wurtzite-type AlN containing Si at 6.25% of cation sites and charge-balancing cation vacancies at 2.08% of cation sites, (0001) film, in-plane biaxial strain -3%, a single quasi-random Al44Si3N48 configuration / r2SCAN+rVV10 / average Bader charge of Al 2.50 e / average Bader charge of Si 3.18 e / average Bader charge of N -2.49 e
B1-phase AlN with Zn occupying 25% and Si occupying 25% of cation sites, fully relaxed, single Al24Zn12Si12N48 SQS / r2SCAN+rVV10 / average Bader charge of Al 2.54 e / average Bader charge of Si 3.13 e / average Bader charge of Zn 1.22 e / average Bader charge of N -2.35 e
wurtzite AlN with Sc on 16.7% of the cation sites, (0001) film at +3% biaxial strain, one quasi-random Al40Sc8N48 cell / r2SCAN+rVV10 / average Bader charge of Al 2.49 e / average Bader charge of Sc 1.90 e / average Bader charge of N -2.40 e
planar-constrained hexagonal h-AlN with 33.3% of the cations replaced by Gd, film constrained in plane to the (0001) net of the wurtzite phase, equibiaxial strain +1%, alloy modeled by one Al32Gd16N48 SQS / r2SCAN+rVV10 / average Bader charge of Al 2.48 e / average Bader charge of Gd 1.85 e / average Bader charge of N -2.27 e
wurtzite Al0.83Sc0.17N with La on 2.08% of the cation sites, stress-free, one quasi-random Al39Sc8LaN48 cell / r2SCAN+rVV10 / average Bader charge of Al 2.49 e / average Bader charge of La 1.77 e / average Bader charge of Sc 1.88 e / average Bader charge of N -2.38 e
layered hexagonal (held flat) AlN with Zn on 12.5% of the cation sites and Ti on 12.5% of the cation sites, stress-free, one quasi-random Al36Zn6Ti6N48 cell / r2SCAN+rVV10 / average Bader charge of Al 2.52 e / average Bader charge of Ti 2.06 e / average Bader charge of Zn 1.16 e / average Bader charge of N -2.29 e
planar-constrained hexagonal h-AlN with 33.3% of the cations replaced by In, film constrained in plane to the (0001) net of the wurtzite phase, equibiaxial strain +3%, alloy modeled by one Al32In16N48 SQS / r2SCAN+rVV10 / average Bader charge of Al 2.51 e / average Bader charge of In 1.63 e / average Bader charge of N -2.21 e
wurtzite-structure AlN with an overall cation-site Y fraction of 25% and the dopants placed only in every other basal plane, Al36Y12N48 cell at its equilibrium lattice parameters / r2SCAN+rVV10 / average Bader charge of Al 2.48 e / average Bader charge of Y 1.94 e / average Bader charge of N -2.34 e
wurtzite Al0.75Sc0.25N doped with 16.7% La on the cation sites, (0001) film, in-plane biaxial strain -2%, a single quasi-random Al28Sc12La8N48 configuration / r2SCAN+rVV10 / average Bader charge of Al 2.48 e / average Bader charge of La 1.79 e / average Bader charge of Sc 1.87 e / average Bader charge of N -2.21 e
sphalerite-structure AlN:B (20.8 at.% of cations), fully relaxed, single Al38B10N48 SQS / r2SCAN+rVV10 / average Bader charge of Al 2.49 e / average Bader charge of B 2.18 e / average Bader charge of N -2.43 e
rocksalt (RS) Al0.75Sc0.25N supercell with 12.5 substitutional Zn atoms per 100 cation sites and 4.17 compensating vacancies per 100 N sites, fully relaxed, single Al30Sc12Zn6N46 SQS / r2SCAN+rVV10 / average Bader charge of Al 2.52 e / average Bader charge of Sc 1.89 e / average Bader charge of Zn 1.08 e / average Bader charge of N -2.28 e
wurtzite Al0.75Sc0.25N with B on 2.08% of the cation sites, stress-free, one quasi-random Al35Sc12BN48 cell / r2SCAN+rVV10 / average Bader charge of Al 2.49 e / average Bader charge of Sc 1.88 e / average Bader charge of B 2.18 e / average Bader charge of N -2.34 e
zincblende Al0.75Sc0.25N with 4.17% of the cations replaced by Zn and 4.17% of the anions by O, fully relaxed, single Al34Sc12Zn2N46O2 SQS / r2SCAN+rVV10 / average Bader charge of Al 2.49 e / average Bader charge of Sc 1.88 e / average Bader charge of Zn 1.06 e / average Bader charge of N -2.31 e / average Bader charge of O -1.51 e
wurtzite AlN doped with 4.17% B on the cation sites, (0001) film, in-plane biaxial strain +1%, a single quasi-random Al46B2N48 configuration / r2SCAN+rVV10 / average Bader charge of Al 2.50 e / average Bader charge of B 2.18 e / average Bader charge of N -2.49 e
zinc blende AlN with Ca on 12.5% of the cation sites and Si on 12.5% of the cation sites, stress-free, one quasi-random Al36Ca6Si6N48 cell / r2SCAN+rVV10 / average Bader charge of Al 2.49 e / average Bader charge of Si 3.12 e / average Bader charge of Ca 1.42 e / average Bader charge of N -2.43 e
layered hexagonal (held flat) AlN with Mg on 12.5% of the cation sites and Si on 12.5% of the cation sites, stress-free, one quasi-random Al36Mg6Si6N48 cell / r2SCAN+rVV10 / average Bader charge of Al 2.52 e / average Bader charge of Si 3.16 e / average Bader charge of Mg 1.71 e / average Bader charge of N -2.50 e
layered hexagonal (held flat) Al0.75Sc0.25N with Ga on 8.33% of the cation sites, clamped to the wurtzite phase's (0001) plane at 0% biaxial strain, one quasi-random Al32Sc12Ga4N48 cell / r2SCAN+rVV10 / average Bader charge of Al 2.52 e / average Bader charge of Ga 1.70 e / average Bader charge of Sc 1.85 e / average Bader charge of N -2.28 e
wurtzite Al0.75Sc0.25N doped with 2.08% Gd on the cation sites, fully relaxed, single Al35Sc12GdN48 SQS / r2SCAN+rVV10 / average Bader charge of Al 2.49 e / average Bader charge of Sc 1.88 e / average Bader charge of Gd 1.84 e / average Bader charge of N -2.33 e
wurtzite AlN doped with 16.7% Nd on the cation sites, fully relaxed, single Al40Nd8N48 SQS / r2SCAN+rVV10 / average Bader charge of Al 2.49 e / average Bader charge of Nd 1.85 e / average Bader charge of N -2.38 e
Al-doped monoclinic Hf0.5Zr0.5O2 (P21/c) with Al on 6.25% of cation sites and charge-compensating vacancies on 1.56% of O sites, coherent with the (001) plane of the polar phase at +2% biaxial strain, in its own most stable orientation, one SQS supercell (Hf15Zr15Al2O63) / r2SCAN+rVV10 / average Bader charge of Al 2.59 e / average Bader charge of Hf 2.72 e / average Bader charge of Zr 2.68 e / average Bader charge of O -1.37 e
wurtzite AlN with In on 25% of the cation sites, stress-free, one quasi-random Al36In12N48 cell / r2SCAN+rVV10 / average Bader charge of Al 2.50 e / average Bader charge of In 1.55 e / average Bader charge of N -2.26 e
Al0.75Sc0.25N in the NaCl (B1) structure with 12.5% germanium on the metal sites and compensating metal vacancies on 4.17% of them, fully relaxed, single Al28Sc12Ge6N48 SQS / r2SCAN+rVV10 / average Bader charge of Al 2.53 e / average Bader charge of Sc 1.90 e / average Bader charge of Ge 2.08 e / average Bader charge of N -2.21 e
(Mg, Sn) co-doped layered hexagonal AlN with 12.5% Mg and 12.5% Sn on the cation sites, layers held flat, fully relaxed, single Al36Mg6Sn6N48 SQS / r2SCAN+rVV10 / average Bader charge of Al 2.52 e / average Bader charge of Sn 2.16 e / average Bader charge of Mg 1.71 e / average Bader charge of N -2.37 e
sphalerite-structure AlN:B (8.33 at.% of cations), fully relaxed, single Al44B4N48 SQS / r2SCAN+rVV10 / average Bader charge of Al 2.49 e / average Bader charge of B 2.17 e / average Bader charge of N -2.46 e